With r²SCAN, we obtain for O vacancy with added F near the amorphous Al2O3/amorphous InGaZnO4 interface (2.0 Å into the a-Al2O3 from interface 2) (remark: one site in one model; not checked against measurements) a F binding energy at fixed charge state q = +1 (free-atom reference, positive = bound) of 7.67 eV.

With r²SCAN, we obtain for Al on Ga's site with added F near the interface of amorphous SiO2 on amorphous InGaZnO4 (model 2) (4.1 Å into the amorphous InGaZnO4 from interface 1) (remark: one site in one model; not checked against measurements) a F binding energy at fixed charge state q = 0 (free-atom reference, positive = bound) of 2.22 eV.